Crystal	Space group	Case	Theory	Remark	Result
interstitial O near the Al₂O₃/GaN(0001) interface	-	0.1 Å into the amorphous Al2O3 from interface 2, the N face, (000-1), of GaN against Al2O3, bonded to 3 Al at charge 0, bonded to 3 Al at charge -2	r²SCAN	one site in one model; includes a wider rearrangement of the stack; the defect moves or rebonds away from this site; not converged with the cell's size; its depth differs with its charge; the same calculation in HSE06 missed its lab check	effective correlation energy U (negative for negative-U behavior), charge state -1 -0.42 eV
trigonal Te	-	bismuth on a lattice site, at the chemical-potential limit giving the lowest formation energy, Δμ(Bi) = -0.67 eV, Δμ(Te) = 0 eV (elemental references)	r2SCAN+rVV10 with HSE06 band edges + a hydrogenic model with r2SCAN's band mass	an unsure finite-size correction; not checked against measurements	defect formation energy ΔH_D,q (q = 0, E_F = E_V) 0.96 eV
m-HfO₂	-	complex formed by lanthanum on the hafnium site and nitrogen on the oxygen site, charge -1, spin 1/2, on the O site with 4 Hf at a mean 2.20 Å, about C1 symmetry, nucleus: La with 6 O at 2.23 to 2.44 Å and 1 N at 2.42 Å, part of the defect, 2.42 Å from the atom with the most spin	HSE06	this charge is never the stable one; the isotropic part lacks core polarization	lanthanum-139 principal hyperfine constant closest to zero 91.3 MHz; principal ¹³⁹La hyperfine coupling of second-largest magnitude 91.9 MHz; largest-magnitude principal value of the HFC tensor A(¹³⁹La) 311 MHz
Si₃N₄ on polar Al₀.₂₅Ga₀.₇₅N surfaces	-	Si dangling bond (backed by three N) (charge -1; 5.2 Å into the amorphous Si3N4 from the interface at the N face (000-1) of Al0.25Ga0.75N; nearest its centre are Si at 0.0 Å, N at 1.8 Å and N at 1.8 Å) in a stack	PBEsol on HSE06 geometries	atoms' shifts narrowly missed their lab check; one small model of the interface	initial-state N 1s BE with the defect minus that without it, for one atom 2.9 Å from the defect center -0.66 eV; initial-state N 1s BE with the defect minus that without it, for one atom 3.0 Å from the defect center -0.45 eV; initial-state contribution to the defect-induced Si 2p binding-energy shift ΔE_B, averaged over 2 atoms at a distance of 3.1 Å from the defect center -0.50 eV; initial-state N 1s BE with the defect minus that without it, for one atom 3.2 Å from the defect center -0.51 eV; initial-state Si 2p BE with the defect minus that without it, for one atom 3.3 Å from the defect center -0.78 eV; initial-state N 1s BE with the defect minus that without it, for one atom 3.5 Å from the defect center -0.41 eV
α-quartz SiO₂(10-10) surface with 7.6 vicinal Si-OH groups per nm²	-	etch step (*O)2Si(OH)2 + H2O(g) + H2O(g) → (*O)Si(OH)3 + *OH + H2O(g) (H2O breaking the Si-O back bond, with a second H2O as the proton's relay; once the site has reacted with 1 H2O), in-plane cell area of 1.31 nm²	r2SCAN+rVV10	-	highest occupied eigenvalue of the reacted slab, referenced to the vacuum level, with no gas-phase products present -7.86 eV; lowest unoccupied energy level of the slab relative to vacuum after the reaction step and removal of any gaseous product -1.64 eV; outward surface dipole change per cell from before to after the step, with any gas-phase product removed 0.45 e Å
HI adsorbed on the (111) surface of Ir precovered with 2.5 Me-amd per nm²	-	1.61 nm² cell, Me-amd: N,N'-dimethylacetamidinate	optB88-vdW//rev-vdW-DF2	the same calculation in rev-vdW-DF2 missed its lab check on clean surfaces	adsorbate binding energy (negative = attractive) -0.72 eV
antipolar Pbca phase of HfO₂ with Gd substituted on 6.25% of the cation sites and 1.56% of the O sites vacant for charge compensation	-	in-plane lattice fixed to the polar phase's (111) plane at 0% biaxial strain, most stable orientation of this phase, one Hf₃₀Gd₂O₆₃ special quasirandom structure	HSE06 on r2SCAN+rVV10 geometries	not checked against measurements; 4f levels left out	calculated E_g (counting any defect levels) 5.58 eV
S substituting for one Mo atom at a depth of 5.2 Å in Mo(111)	-	-	rev-vdW-DF2	this method missed its lab check on pure metals	E_f(S_Mo) referenced to H₂S(g) − H₂(g) and solid Mo 1.26 eV
rutile TiO2	P42/mnm	Mo on Ti's site, net spin 2 μB at charge 0 and 3 μB at charge -1, in a metastable form at charge 0	HSE06	the carrier changes its orbital on the way; depends on the cell's size; the host also self-traps holes; from an extrapolated curve; such barriers missed their lab check, and real ones can be far lower	classical hole-capture energy barrier from the crossing of the configuration-coordinate curves, initial charge -1 1.46 eV
beta-Ga₂O₃	-	complex formed by sulfur on the oxygen site and a gallium vacancy, 4 O around the Ga site (mean 1.84 Å) and 3 Ga around the O site (mean 1.91 Å), M = 1 μ_B for charge -2, 0 μ_B for charge -3	DD-r2SCAN	one charge is never the lowest (negative U); such values missed their lab check	FWHM at 0 K of the luminescence from electron capture by a centre of charge -2 0.51 eV
In-Ga-O in the amorphous phase (In:Ga at. ratio 1:5)	-	O atom (neighbours Ga at 1.83 Å (which has 4 O), Ga at 1.86 Å (4 O), Ga at 1.93 Å (4 O); 2.45 Å from the defect) at interstitial H (charge -1; as H on metal; nearest metals Ga at 1.7 Å, Ga at 1.8 Å, Ga at 2.7 Å, Ga at 3.2 Å and Ga at 3.2 Å)	r²SCAN	such values missed their lab check; a learned potential made the glass; usually not the lowest form at this charge	C_Q (e²qQ/h) of ¹⁷O 5.54 MHz; η (EFG) 0.68
CH₂CH₂NH₂(a) → CHCH₂NH₂(a) + H(a) on CoSi₂(110)-Co/Si	-	-	optB88-vdW//rev-vdW-DF2	the same calculation in rev-vdW-DF2 missed its lab check	transition-state energy relative to the adsorbed reactant 0.95 eV
HfSiO4	I41/amd	Mn on Hf's site, charge +1, spin 2, about Cs symmetry, nucleus: Hf with 8 O at 2.06 to 2.38 Å, 3.9 Å from the atom with the most spin	r2SCAN on HSE06 geometries	hardly checked against measurements for such a metal; the ground state is unsure; the isotropic part lacks core polarization	isotropic hyperfine coupling constant of ¹⁷⁷Hf -3.19 MHz; axial part (A∥ − A_iso)/2 of the ¹⁷⁷Hf hyperfine tensor -0.06 MHz
interfacial As dangling bond (two Ga and one As back-bond) in Al₂O₃ on As-terminated GaAs(001)	-	1.2 Å into the GaAs from interface 1, the upper As-terminated (001) face of GaAs against Al2O3, total charge 0, reaction: As• + H2 → As-H + H	LC-ωPBE	one path at one site in one model; the dangling bond's spin starts on another atom; not checked against measurements	asymptotic reaction energy (separated reactants to separated products) 1.45 eV
Rh	No. 225	stretched along [221], otherwise unconstrained	GGA-PBEsol	-	true tensile stress at 1% strain 4.72 GPa; true tensile stress at 2.5% strain 11.0 GPa; true tensile stress at 5% strain 19.2 GPa; true tensile stress at 7.5% strain 24.4 GPa
a single Rh adatom on Pd(100)	-	-	transition-state theory on PBEsol	the same calculation in r2SCAN+rVV10 missed its lab check on barriers	hopping rate per path in the easiest direction at 25 °C 7.4e-07 s⁻¹; hopping rate per path in the easiest direction at 100 °C 0.0041 s⁻¹; hopping rate per path in the easiest direction at 250 °C 77 s⁻¹; hopping rate per path in the easiest direction at 400 °C 18000 s⁻¹
silicon vacancy close to the interface between a SiO₂ overlayer and 4H-SiC(11-20)	-	4H-SiC side of interface 1, depth 2.3 Å, site with 4 C neighbors	HSE06	one site in one model; the defect moves or rebonds away from this site; its rebonding leaves an atom further out short of a bond; this method missed its lab check	E(+2/+1) − E_V in terms of the 4H-SiC valence band edge 1.10 eV; E_C − ε(+2/+1) of 4H-SiC 2.03 eV; (+2/+1) charge transition level above the VBM of amorphous SiO₂ 3.50 eV; E_C − E_t (+2/+1, a-SiO₂) 3.97 eV
SiO₂ layer on Si(001) (model no. 2)	-	Si dangling bond (backed by three Si, a centre of the Pb family) near the interface, 1.1 Å into the Si from interface 1, total charge -1, reaction: Si-H → H in one of that atom's back bonds	HSE06	one path at one site in one model; a carrier stays in the bands, so the reacting atoms have another charge; this method missed its lab check	E_a,fwd 1.70 eV; reverse reaction barrier 0.23 eV; reaction energy 1.47 eV
V_O–2F complex near the interface of a-Al₂O₃ on a-InGaZn₄O₇	-	1.9 Å from interface 1 on the amorphous Al₂O₃ side	HSE06	one site in one model; the glass itself may hold the carrier; involves a charge at which the stack's own anions bond to each other; this method missed its lab check	(+2/+1) charge transition level above the VBM of amorphous InGaZn₄O₇ 0.53 eV
niobium nitride NbN	No. 187	Pd impurity, rich limits from the elemental reference phases or the onset of spontaneous vacancy formation, neglecting secondary compound phases	RPBE on r2SCAN geometries	the same calculation in r2SCAN missed its lab check; this route is in doubt	activation energy for N-vacancy-mediated diffusion at equilibrium under Nb-rich conditions, referenced to the most stable site 6.86 eV; equilibrium activation energy Q for diffusion via N vacancies in the N-rich limit, measured from its lowest-energy site 12.59 eV
β-Si₃N₄	-	complex formed by germanium on the silicon site and phosphorus on the silicon site, net magnetization 1 μB (q = -2), 0 μB (q = -3)	r²SCAN	it has rearranged away from the named sites; one charge is never the lowest (negative U); the pair isn't bound at some charges	generalised configuration coordinate offset ΔQ between the -2 and -3 charge states 2.19 amu^½ Å; max. atomic displacement, -2/-3 0.27 angstrom
protolysis of CpRh(CO)2 by CH₃CH₂OH in the gas phase, giving Rh(CH₃CH₂O)(CO)₂ and cyclopentadiene	-	-	ωB97X-D3(BJ)	-	molar reaction entropy Δ_rS at T = 298 K and p = 1 bar 1.1 J/(mol K); zero-point energy correction to the reaction enthalpy -7.5 kJ/mol
N-decorated O vacancy near the interface of amorphous ZrO₂ on amorphous Al₂O₃	-	0.1 Å from interface 1 on the amorphous Al₂O₃ side	HSE06	one site in one model; this method missed its lab check	14N isotropic hyperfine interaction at the main spin-bearing atom, charge state +2 28.1 MHz
reaction Ni(NO)* → Ni* + NO* on Ni/Si-terminated NiSi(010) (axes b < a < c)	-	-	r2SCAN+rVV10//rev-vdW-DF2	the same calculation in rev-vdW-DF2 missed its lab check	transition-state energy relative to the adsorbed reactant 0.58 eV